Simulation summary

compound & symmetry & method & result \\
\hline
BaSr3AsBiO & I4mm & r²SCAN+D3(BJ)-ATM & effective mass of electrons 0.24 m_e \\
Au₃SF₂ & Immm & DFT-PBEsol & density ρ 10.89 g/cm3; average nearest-neighbor distance 2.248 Å; mean bond length at the Au site for 2-fold coordination 2.248 Å \\
W5MoN6 & P3m1 & DFT-r2SCAN & D(E) averaged from about 0.4 eV below to about 0.4 eV above E_F 0.650 states/eV per atom \\
LiSr₂NSe & P4/mmm & DFT-HSE06 & theoretical band gap 1.11 eV \\
full-Heusler HfPd₂In & - & WC & D(E) averaged from about 0.2 eV below to about 0.2 eV above E_F 0.590 states/eV per atom; average Fermi velocity 4.610 10⁵ m/s \\
MgS & R3m & DD-RSH-CAM & theoretical smallest valence-to-conduction band gap at the same k-point 5.388 eV \\
Ca₂MgSi₃ & R3̄m & DFT-r2SCAN & ρ_0 × λ (∥ c) 63.85 10⁻¹⁶ Ω m² \\
V₅Si & Cmmm & DFT-r2SCAN & average volume per atom 13.0 Å³/atom \\